First-principles data

HSE06-D3(BJ)//r²SCAN+rVV10 run on amorphous TiO2 with 4.1 OH/nm², (ethylcyclopentadienyl)(pyrrolyl)ruthenium adsorbed, 1.46 nm² surface unit cell (remark: not checked against measurements; one patch of a glass that a learned potential made) finished: molecular adsorption energy (negative if bound) = -1.91 eV
rev-vdW-DF2//r²SCAN+rVV10 run on W(110) (clean surface), tetrakis(tert-butoxo)hafnium adsorbed on a full inhibitor layer of 3-hexyne (bound by hexyne → C6H9* + ½ H2; 3.4 per nm²), 1.48 nm² surface unit cell (remark: not checked against measurements) finished: molecular adsorption energy (negative if bound) = -0.72 eV
HSE06-D3(BJ)//r²SCAN+rVV10 run on a-Si3N4 slab terminated by NH2 (4.3 nm⁻²) and NH (4.3 nm⁻²), HfCl4 adsorbed on a full inhibitor layer of hexafluoroacetylacetone (enol) (bound by Hhfac + NH2* → C5HO2F6* + NH3; 1.7 per nm²), less one molecule per cell,, 1.16 nm² surface unit cell (remark: not checked against measurements; one patch of a glass that a learned potential made; the slab has a lower form) finished: molecular adsorption energy (negative if bound) = -2.07 eV
ωB97M-V//r²SCAN+rVV10 run on amorphous SiO2 with 4.1 OH/nm², bis(cyclopentadienyl)ruthenium adsorbed on a full inhibitor layer of butylphosphonic acid (bound by BuPO3H2 + OH* → PC4H10O3* + H2O; 3.4 per nm²), 1.45 nm² surface unit cell (remark: not checked against measurements; one patch of a glass that a learned potential made; the slab has a lower form) finished: molecular adsorption energy (negative if bound) = -0.92 eV
ωB97M-V//r²SCAN+rVV10 run on amorphous Al2O3 with 7.2 OH/nm², pyrrole adsorbed, 1.11 nm² surface unit cell (remark: not checked against measurements; includes a surface proton's move; one patch of a glass that a learned potential made; the slab has a lower form) finished: molecular adsorption energy (negative if bound) = -1.00 eV
r²SCAN+rVV10 run on bare Ru(0001), HfCl4 adsorbed on a full inhibitor layer of acetic acid (bound by AcOH → C2H3O2* + ½ H2; 7.6 per nm²), less one molecule per cell,, 1.57 nm² cell (remark: not checked against measurements; the inhibitors move aside, over an unknown barrier) finished: molecular adsorption energy (negative if bound) = -1.32 eV
HSE06-D3(BJ)//r²SCAN+rVV10 run on Si(100)-(2×1), with one H on each dimer atom, carrying the product of Si-H* + MoCl5 → Si-MoCl4* + HCl, H2 adsorbed, 1.18 nm² cell (remark: not checked against measurements) finished: molecular adsorption energy (negative if bound) = -0.04 eV
rev-vdW-DF2//r²SCAN+rVV10 run on clean TiN (100) facet, tetrakis(dimethylamido)hafnium adsorbed on a full inhibitor layer of trimethoxy(propyl)silane (bound by Si(nPr)(OMe)3 → SiC5H13O2* + CH3O*; 1.7 per nm²), 1.78 nm² surface unit cell (remark: not checked against measurements; its electronic state is in doubt) finished: molecular adsorption energy (negative if bound) = -0.55 eV
rev-vdW-DF2//r²SCAN+rVV10 run on Mo(110) (clean surface), Mo(C6H6)2 adsorbed on a full inhibitor layer of bis(dimethylamino)dimethylsilane (bound by SiMe2(NMe2)2 → SiC6H17N2* + ½ H2; 2.0 per nm²), 1.54 nm² surface unit cell (remark: not checked against measurements; a structure isn't fully relaxed) finished: molecular adsorption energy (negative if bound) = -0.58 eV
HSE06-D3(BJ)//r²SCAN+rVV10 run on amorphous HfO2 with 6.7 OH/nm², bis(ethylcyclopentadienyl)ruthenium adsorbed on a full inhibitor layer of 3-hexyne (bound by hexyne + H* → C6H11*; 2.5 per nm²), less one molecule per cell,, 1.19 nm² surface unit cell (remark: not checked against measurements; crowded by its periodic images; one patch of a glass that a learned potential made) finished: molecular adsorption energy (negative if bound) = -1.13 eV
r²SCAN+rVV10 run on amorphous MoO3 with 4.1 × 10¹⁴ OH/cm² (model of Mo native oxide), aniline adsorbed, 1.46 nm² surface unit cell (remark: not checked against measurements; an electron probably moves on adsorption; one patch of a glass that a learned potential made; the adsorbed molecule is an ion) finished: molecular adsorption energy (negative if bound) = -1.13 eV
rev-vdW-DF2//r²SCAN+rVV10 run on 2×1-reconstructed Ge(100) with both atoms of each dimer terminated by one H apiece, methylsilane adsorbed, 1.28 nm² surface unit cell (remark: not checked against measurements) finished: molecular adsorption energy (negative if bound) = -0.24 eV
rev-vdW-DF2//r²SCAN+rVV10 run on hydroxylated monoclinic ZrO2(-111) with 4.5 bridging OH nm⁻², tetrakis(dimethylamido)hafnium adsorbed on a full inhibitor layer of aniline (bound by aniline + OH* → C6H6N* + H2O; 2.3 per nm²), 1.33 nm² surface unit cell (remark: not checked against measurements; it binds more strongly between the inhibitors) finished: molecular adsorption energy (negative if bound) = -0.83 eV
optB88-vdW//r²SCAN+rVV10 run on Pt(111) (clean surface), HfCl4 adsorbed on a full inhibitor layer of butanethiol (bound by BuSH → C4H9S* + ½ H2; 5.4 per nm²), less one molecule per cell,, 1.67 nm² surface unit cell (remark: not checked against measurements) finished: molecular adsorption energy (negative if bound) = -0.55 eV
optB88-vdW//r²SCAN+rVV10 run on Cu(111) (clean surface), MoCl5 adsorbed on a full inhibitor layer of butanethiol (bound by BuSH → C4H9S* + ½ H2; 6.1 per nm²), less one molecule per cell,, 1.48 nm² surface unit cell (remark: not checked against measurements; it binds more strongly between the inhibitors; the adsorbed precursor is ionized, so this holds only at about one per cell) finished: molecular adsorption energy (negative if bound) = -1.65 eV